Computed values

Compound & Space group & Case & Method & Remark & Result \\
\hline
Sc$_2$PdGa$_3$ & #194 & neutral scandium vacancy, 36 atoms/cell & r2SCAN meta-GGA & - & density of states N(E) averaged over approximately E$_F$ ± 0.4 eV 0.659 states/eV per atom \\
CsIn$_3$ & #22 & substitutional lead impurity at the indium site (6-fold site), on 1 of 18 sublattice sites & PET-OMAD-S (machine-learned potential) & - & substitutional energy 0.19 eV \\
galena (PbS) & - & substitutional bismuth impurity at the lead site, on 1 of 16 sublattice sites & DFT (PBEsol) & - & reflectivity at 589 nm 50.45 %; refractive index at 589 nm 5.110; k at 589 nm 1.979; refractive index at 193 nm 0.973; k at 193 nm 1.522 \\
infinite-layer SrCuO$_2$ & #123 & substitutional nickel impurity at the copper site, on 1 of 8 sublattice sites & r2SCAN meta-GGA & - & unit-cell parameter a 3.894 Å; c-axis lattice parameter 3.456 Å; mean distance between the dopant and its 4 nearest neighbours 1.916 Å; ΔV/V (per-atom volumes) -0.348 % \\
KMnSb (100) surface & #129 & 6.8 Å thick & r2SCAN meta-GGA & not the ground state & magnetic moment 1.22 μB per atom \\
AgSn$_5$ (010) surface & #65 & 7.3 Å thick & DFT-LDA & doubtful & density of states N(E) averaged over approximately E$_F$ ± 0.2 eV 0.644 states/eV per atom \\
Pb5S3SeTe & Imm2 & (100) surface, 6.4 Å film & HSE06 hybrid DFT & - & electron work function 4.37 eV \\
HfTiTa$_2$Ge$_2$ & #107 & - & DFT (PBEsol) & - & density of states N(E) averaged over approximately E$_F$ ± 0.4 eV 0.537 states/eV per atom \\
UMn$_4$P$_2$ (100) surface & #136 & 10.4 Å thick & DFT (PBEsol) & doubtful: the cells may be in different spin or electronic states, so their differences needn't come from the stated change & density of states N(E) averaged over approximately E$_F$ ± 0.2 eV 1.673 states/eV per atom \\
1T-PtS$_2$ & - & substitutional iron impurity at the platinum site, on 1 of 9 sublattice sites & DFT-LDA & doubtful: the moment doesn't fit the electron count, so bands are partly filled on this k-mesh & theoretical E$_{LUMO}$ − E$_{HOMO}$ 0.000 eV \\
Ta3WMo2 & P4/mmm & - & SevenNet-0 (machine-learned potential) & - & shear modulus (VRH average) 41.90 GPa; polycrystalline Young's modulus (Hill) 118.8 GPa; C11 300.1 GPa; C12 208.8 GPa; C13 207.8 GPa; C33 298.3 GPa \\
K$_2$MgCoH$_6$ & #164 & - & PET-OMat-S (machine-learned potential) & - & C44 9.26 GPa; Hill-averaged Poisson ratio 0.189; polycrystalline longitudinal sound velocity 4.421 km s⁻¹; polycrystalline transverse sound velocity 2.739 km s⁻¹; Debye temperature (elastic) 369.2 K \\
Zr$_2$Se (11$\bar{2}$0) surface & #194 & 6.9 Å thick & r2SCAN meta-GGA & - & surface energy 1.58 J/m² \\
Mg4Pd2Sn5 & P2/m & neutral Mg interstitial, 33-atom cell, from the pure elements & r2SCAN meta-GGA & - & E$_f$ 0.77 eV \\
Al$_5$P$_2$AsSb$_2$ & #44 & neutral antisite arsenic on the phosphorus sublattice, supercell size: 70 atoms, reference: pure elements & DFT (PBEsol) & - & E$_f$ 0.20 eV \\
Ti$_2$BN (001) surface & #63 & 4.5 Å thick & HSE06 hybrid DFT & - & density of states N(E) averaged over approximately E$_F$ ± 0.2 eV 0.308 states/eV per atom \\
Ga$_2$TeS & - & 2D sheet & DFT-LDA & - & theoretical widest DOS gap near the Fermi level E$_F$ 1.172 eV; theoretical E$_{LUMO}$ − E$_{HOMO}$ 1.172 eV \\
Nb$_5$Ru & #123 & - & vdW-DF3-opt2 & - & density of states N(E) averaged over approximately E$_F$ ± 0.4 eV 0.835 states/eV per atom \\
MgAg$_3$In$_3$ (10$\bar{1}$1) surface & #148 & 12.7 Å thick & r2SCAN+SOC & doubtful: it includes the strain energy of another functional's geometry & surface energy 0.79 J/m² \\
CaI$_2$ & #166 & substitutional sulfur impurity at the iodine site, on 1 of 24 sublattice sites & DFT-LDA & - & net magnetic moment of the simulation cell (spin only) 1 μB \\
Y$_6$S$_3$Te$_2$Se$_4$ & #1 & - & MACE-MPA-0+D3(BJ) (machine-learned potential) & - & ΔH$_f$ -1.81 eV/atom \\
Ti2Sn & P63/mmc & Lu substituting for Ti (11-fold site), 1 in 24 & DFT (PBEsol) & - & density of states N(E) averaged over approximately E$_F$ ± 0.4 eV 0.943 states/eV per atom \\
LaCoAl (010) surface & #14 & 8.8 Å thick & HSE12 & - & theoretical bandgap energy 0.00 eV \\
Hf3TiP4 & - & (11-20) film, about 7 Å thick, with As for the outermost P & HSEsol & - & density of states N(E) averaged over approximately E$_F$ ± 0.2 eV 0.427 states/eV per atom \\